Computed values

compound; space group; case; functional; remark; result
hydroxylated wurtzite ZnO(10-10), with 3.0 terminal OH, 3.0 bridging OH and 3.0 H2O per nm²; -; "O atom (in ClMoO2; bonded to Mo; one of 2 alike) of reacted MoO2Cl2 (split into ClHMoO3 (with OH from the slab, with no bond to the surface) and Cl (on Zn)), coverage 0.75 per nm²"; PBEsol ΔSCF on r²SCAN+rVV10 geometries; "not checked against measurements; other products may be lower; less sure, as electrons probably drifted into a level that the hole pulls down"; O 1s XPS chemical shift referenced to the O atom bonded to Mo in the free MoO₂Cl₂ molecule -2.37 eV
cubic yttrium(III) oxide; Ia3̄, No. 206; complex formed by substitutional Si on the Y site and substitutional Zr on the Y site, charge 0, on the Y site with 6 O at 2.25 to 2.33 Å, atom: O with 1 Zr at 2.06 Å and 2 Y at 2.18 to 2.20 Å, 2.1 Å from the defect; PBEsol ΔSCF on r²SCAN geometries; such values missed their lab check; change in oxygen 1s binding energy from its perfect-crystal value -0.35 eV
In-Ga-O in the amorphous phase (In:Ga at. ratio 1:2); -; O atom (of those within 4 Å) whose 1s level changes most at an O vacancy (charge 0); r²SCAN ΔSCF; "not checked against measurements; a learned potential made the glass; some sites may ionize in a larger cell; some sites include a lasting rearrangement of the glass"; "O 1s ⟨ΔEb⟩ over 33 sites (zero at the mean O binding energy of the film without defects) -0.13 eV; ΔBE(O 1s) relative to the O mean in the defect-free film (min of 33 sites) -1.09 eV; O 1s binding energy minus its mean over O atoms in the defect-free film, highest of 33 sites 0.84 eV; site-to-site variation (1σ) in the O 1s core-level shift across 33 sites 0.48 eV; O 1s BE shift vs. the defect-free film's O mean (average of the 4 sites with 3 Ga as bonded neighbors) 0.36 eV; O 1s XPS binding energy shift from the oxygen average of the defect-free film, mean of the 9 sites coordinated to 2 In and 1 Ga -0.54 eV"
a-Al₂O₃ on a-SiO₂; -; "O atom (bonded to 1 H at 1.01 Å and 2 Al at 1.75 to 1.85 Å; bonded to the added H; 2.3 Å into the amorphous Al2O3 from the interface) at an O vacancy with added 2 H (charge +4; 2.0 Å into the amorphous Al2O3 from the interface) in a stack"; HSE06 ΔSCF; "atoms' shifts narrowly missed their lab check; one small model of the interface; includes a wider rearrangement of the stack; an unsure alignment; atoms move off their sites; the passivant doesn't stay bonded at the defect"; O 1s binding energy shift relative to the average inside the defect-free amorphous Al₂O₃ 3.43 eV
amorphous phase of In-Ga-Zn-O with 2:1:3 cation stoichiometry; -; "O atom (of a hydroxyl; neighbours Zn at 2.12 Å (which has 4 O), In at 2.24 Å (6 O), In at 2.26 Å (5 O); H at 1.006 Å; 1.01 Å from the defect) at interstitial H (charge -1; as a hydroxyl; nearest metals Zn at 2.6 Å, Zn at 2.6 Å, In at 2.6 Å, In at 2.8 Å and In at 2.8 Å)"; HSE06 ΔSCF on r²SCAN geometries; "a learned potential made the glass; it may ionize in a larger cell; metals trap two of the electrons, and in HSE06 such forms are almost never as stable as charge +1; includes a lasting rearrangement of the glass; without the cell's charged background, about 0.2 eV higher per unit of positive charge"; O 1s binding energy relative to the average for oxygen in the defect-free film 0.60 eV
amorphous In-Ga-Zn oxide (In:Ga:Zn = 3:2:1); -; "O atom (neighbours Ga at 1.86 Å (which has 4 O), In at 2.14 Å (5 O), In at 2.17 Å (5 O); 2.06 Å from the defect) at an O vacancy (charge +2; the missing O was bonded to 3 In; nearest metals In at 2.0 Å, In at 2.3 Å, In at 2.4 Å, Ga at 3.1 Å and Ga at 3.4 Å)"; HSE06 ΔSCF on r²SCAN geometries; "not checked against measurements; a learned potential made the glass; without the cell's charged background, about 0.2 eV higher per unit of positive charge"; O 1s binding energy relative to the average for oxygen in the defect-free film 0.78 eV
amorphous Ga2O3; -; "O atom (of a hydroxyl; neighbours Ga at 1.96 Å (which has 5 O), Ga at 1.99 Å (5 O); H at 0.988 Å; 0.99 Å from the defect) at interstitial H (charge -1; as a hydroxyl; nearest metals Ga at 2.4 Å, Ga at 2.6 Å, Ga at 2.6 Å, Ga at 2.7 Å and Ga at 2.8 Å)"; HSE06 ΔSCF on r²SCAN geometries; "a learned potential made the glass; metals trap two of the electrons; includes a lasting rearrangement of the glass; without the cell's charged background, about 0.2 eV higher per unit of positive charge"; O 1s binding energy relative to the average for oxygen in the defect-free film 0.08 eV
metal-insulator-metal stack of monoclinic (010) ZrO₂ with (001) TiN electrodes and an additional oxygen dose of 5.5 × 10¹⁴ atoms/cm²; -; "O atom (bonded to 2 Zr at 1.91 to 2.05 Å with an angle of 139°; 1.6 Å from the defect's centre; 2.6 Å into the monoclinic ZrO2(010) from the electrode's outer plane) at an O vacancy (4.2 Å into the monoclinic ZrO2(010) from the electrode's outer plane) in a stack"; r²SCAN ΔSCF; "atoms' shifts narrowly missed their lab check; one small model of the interface; the shift's zero is unsure by a few tenths of an eV"; ΔEB(O 1s) with respect to the mean EB 3 to 5.5 Å from the metal in monoclinic ZrO₂(010) without the defect 0.11 eV
hydroxylated bixbyite In₂O₃(111) substrate with 3.4 × 10¹⁴ bridging OH groups/cm²; -; "O atom (in HOZn; bonded to H and Zn; accepting an H bond from O) of the adsorbed product of the step O-ZnEt* + H2O → O-Zn(OH)* + C2H6 (earlier: ZnEt2 binds at O-H and loses Et as C2H6), at a coverage of 0.56/nm²"; r²SCAN ΔSCF on r²SCAN+rVV10 geometries; "not checked against measurements; the product may have lower forms"; "O 1s chemical shift referenced to the oxygen atom bonded to 2 H in the free H₂O molecule -3.73 eV; O 1s binding-energy shift excluding final-state relaxation, relative to O coordinated to 2 H in gaseous H₂O -0.85 eV; final-state relaxation contribution to the O 1s chemical shift from oxygen bonded to 2 hydrogen atoms in the free H₂O molecule -2.88 eV"
In-Zn-O in the amorphous phase (In:Zn at. ratio 1:5); -; "O atom (of a hydroxyl; neighbours Zn at 1.97 Å (which has 4 O), Zn at 2.01 Å (4 O), Zn at 2.06 Å (4 O); H at 1.006 Å; 1.01 Å from the defect) at interstitial H (charge +1; as a hydroxyl; nearest metals Zn at 2.2 Å, Zn at 2.3 Å, Zn at 2.4 Å, Zn at 2.5 Å and Zn at 2.6 Å)"; HSE06 ΔSCF on r²SCAN geometries; "a learned potential made the glass; without the cell's charged background, about 0.2 eV higher per unit of positive charge"; O 1s binding energy relative to the average for oxygen in the defect-free film 1.72 eV
amorphous phase of In-Ga-Zn-O with 1:1:4 cation stoichiometry; -; "O atom (of a hydroxyl; neighbours Ga at 1.92 Å (which has 4 O), Zn at 2.11 Å (5 O), Zn at 2.19 Å (4 O); H at 0.987 Å; 0.99 Å from the defect) at interstitial H (charge -1; as a hydroxyl; nearest metals Ga at 2.5 Å, Zn at 2.6 Å, Zn at 2.6 Å, Zn at 2.9 Å and Ga at 2.9 Å)"; HSE06 ΔSCF on r²SCAN geometries; "a learned potential made the glass; it may ionize in a larger cell; metals trap two of the electrons, and in HSE06 such forms are almost never as stable as charge +1; without the cell's charged background, about 0.2 eV higher per unit of positive charge"; O 1s binding energy relative to the average for oxygen in the defect-free film 1.69 eV
amorphous phase of In-Ga-Zn-O with 3:1:1 cation stoichiometry; -; "O atom (neighbours Zn at 1.85 Å (which has 4 O), Zn at 1.95 Å (4 O), In at 2.15 Å (5 O); 2.55 Å from the defect) at interstitial H (charge -1; as H on metal; nearest metals Zn at 1.6 Å, In at 1.9 Å, In at 2.3 Å, Zn at 3.0 Å and Zn at 3.5 Å)"; HSE06 ΔSCF on r²SCAN geometries; "not checked against measurements; a learned potential made the glass; usually not the lowest form at this charge; without the cell's charged background, about 0.2 eV higher per unit of positive charge"; O 1s binding energy relative to the average for oxygen in the defect-free film -1.21 eV
a-Al₂O₃ on a-InGaZn₄O₇; -; "O atom (bonded to 2 Zn at 1.89 to 1.93 Å and 1 In at 2.01 Å; 6.0 Å from the defect's centre; 6.3 Å into the amorphous InGaZn4O7 from the interface) at N on O's site with added H (charge +5; spin moment 1 μB; 6.7 Å into the amorphous InGaZn4O7 from the interface) in a stack"; r²SCAN ΔSCF on HSE06 geometries; "atoms' shifts narrowly missed their lab check; one small model of the interface; the mean of any spin-split line; includes a wider rearrangement of the stack; an unsure alignment; atoms move off their sites"; O 1s binding energy shift relative to the average inside the defect-free amorphous InGaZn₄O₇ 0.12 eV
amorphous Ga-Zn oxide (Ga:Zn = 1:1); -; O atom (neighbours Ga at 1.81 Å (which has 5 O), Ga at 1.84 Å (4 O), Zn at 2.06 Å (4 O)), defect-free, quenched sample 3; LAK ΔSCF on r²SCAN geometries; "not checked against measurements; a learned potential made the glass"; O 1s binding energy relative to the average for oxygen in the defect-free film -0.49 eV
simulation model 2 of a non-crystalline SiO₂ layer over non-crystalline InGaZnO₄; -; "O atom (bonded to 1 Ga at 2.05 Å, 2 Zn at 2.05 to 2.13 Å and 1 In at 2.09 Å; 2.9 Å from the defect's centre; 6.2 Å into the amorphous InGaZnO4 from the interface) at an O vacancy with added F (charge +1; 3.5 Å into the amorphous InGaZnO4 from the interface) in a stack"; PBEsol ΔSCF on HSE06 geometries; "atoms' shifts narrowly missed their lab check; one small model of the interface"; "ΔEB(O 1s) relative to the same atom in the defect-free system 0.49 eV; O 1s initial-state shift referenced to the same atom without the defect 0.47 eV; final-state contribution to the O 1s core-level shift relative to the same atom without the defect 0.02 eV"
SiO₂ on (112̄0)-oriented SiC (4H polytype); -; "O atom (bonded to 2 Si at 1.56 to 1.65 Å with an angle of 172°; 4.4 Å from the defect's centre; 4.6 Å into the amorphous SiO2 from the interface) at an O vacancy (charge -2; 2.0 Å into the amorphous SiO2 from the interface) in a stack"; PBEsol ΔSCF on HSE06 geometries; "atoms' shifts narrowly missed their lab check; one small model of the interface; its carriers may lie in a trap of the stack's own; the defect has rebonded away from its first site; not converged with the cell's size"; "ΔEB(O 1s) relative to the same atom in the defect-free system -1.84 eV; O 1s initial-state shift referenced to the same atom without the defect -1.72 eV"